According to DFT-r2SCAN, Ag₂C₃S₃ (No. 2) has a density of 4.13 g/cm³, an energy above competing phases of 172 meV/atom, a cohesive energy of 4.56 eV/atom and a states at Fermi level of 0.08 per eV per atom.
According to r2SCAN+rVV10, ordered Ga₀.₅Al₀.₅As₀.₅P₀.₅ (No. 24) has a density of 3.93 g/cm³, an energy above competing phases of 20 meV/atom and a cohesive energy of 3.91 eV/atom.
At the DFT-r2SCAN level, CrB-type NbB (nonmagnetic calculation) shows a density of 7.54 g/cm³, a cohesive energy of 7.16 eV/atom and a states at Fermi level of 0.233 per eV per atom. As measured, NbB (Cmcm) has a density of 7.5 g/cm³ (theoretical (X-ray) density).
At the r2SCAN+rVV10 level, ordered CdSe₀.₂₅S₀.₇₅ (No. 31) shows a density of 5.02 g/cm³, an energy above competing phases of 2 meV/atom and a cohesive energy of 2.93 eV/atom.
At the r2SCAN+rVV10 level, ZrGeTe₃ (No. 12) shows a density of 5.85 g/cm³, an energy above competing phases of 106 meV/atom, a cohesive energy of 4.08 eV/atom and a states at Fermi level of 0.44 per eV per atom.
At the DFT-r2SCAN level, NeW₅₄ (No. 115) (nonmagnetic calculation) shows a density of 18.89 g/cm³, a cohesive energy of 7.61 eV/atom and a states at Fermi level of 0.431 per eV per atom.
According to DFT-r2SCAN, BaZnGe (P63/mmc) has a density of 5.52 g/cm³, an energy above competing phases of -52 meV/atom, a cohesive energy of 3.06 eV/atom and a states at Fermi level of 0.17 per eV per atom.
At the r2SCAN+D4 level, 3R-WS₂ shows a density of 7.53 g/cm³ and an energy above competing phases of -920 meV/atom. As measured, it has a density of 7.73 g/cm³ (3R).
According to DFT-r2SCAN, ScOsSi (No. 62) has a density of 9.08 g/cm³, an energy above competing phases of 55 meV/atom, a cohesive energy of 6.43 eV/atom and a states at Fermi level of 0.85 per eV per atom.
At the r2SCAN+rVV10 level, Tl₂Ni₃S₄ (No. 69) shows a density of 6.62 g/cm³, an energy above competing phases of -1 meV/atom and a cohesive energy of 4.00 eV/atom.
According to DFT-r2SCAN, MgCoO₃ (No. 63) has a density of 5.06 g/cm³, an energy above competing phases of 108 meV/atom and a cohesive energy of 4.77 eV/atom.
At the DFT-r2SCAN level, TiWSi (P-62m) shows a density of 9.59 g/cm³, an energy above competing phases of 97 meV/atom, a cohesive energy of 6.26 eV/atom and a states at Fermi level of 0.83 per eV per atom.
According to DFT-r2SCAN, BaCu₃Al₂ (No. 65) has a density of 5.72 g/cm³, an energy above competing phases of 131 meV/atom, a cohesive energy of 3.61 eV/atom and a states at Fermi level of 0.45 per eV per atom.
According to r2SCAN+rVV10, Cu2GeTeS2 (Cc) has a density of 5.26 g/cm³, an energy above competing phases of 63 meV/atom and a cohesive energy of 3.76 eV/atom.
At the DFT-r2SCAN level, Ca₃Al₂O₆ (No. 166) shows a density of 2.97 g/cm³, an energy above competing phases of 93 meV/atom and a cohesive energy of 5.97 eV/atom. Measurements on Ca3Al2O6 (Pa-3) find a density of 3.029 g/cm³ (298 K).
According to DFT-r2SCAN, NaPt2Ga4 (Pnma) has a density of 9.55 g/cm³, an energy above competing phases of 14 meV/atom, a cohesive energy of 3.95 eV/atom and a states at Fermi level of 0.38 per eV per atom.